{"formula": "a-InGaZnO4 (cooling rate 270 K/ps)", "case": "O atom (bonded to 2 In and 2 Ga; 2.96 Å from the defect) at interstitial H (charge -1; as H on metal; nearest metals Ga at 1.7 Å, In at 2.0 Å, In at 2.7 Å, Ga at 3.1 Å and Ga at 3.1 Å)", "xc": "r²SCAN", "remark": "not checked against measurements; a learned potential made the glass; usually not the lowest form at this charge; without the cell's charged background, about 0.2 eV higher per unit of positive charge; with the core hole its sign may differ", "ΔE_B(O 1s, initial state) with respect to the pristine-film O average [eV]": -0.03, "initial-state O 1s core-level shift (CLS) from the same atom's binding energy in the pristine structure [eV]": -0.04}